With r2SCAN meta-GGA, we obtain for the neutral point defect Ti_Ta (6-fold site) in Ti₃Ta₃Si₄ (space group C2) (30-atom supercell) an average displacement of first-nearest-neighbor atoms away from the defect site of -0.026 Å and a maximum change in position of a host atom of 0.035 Å.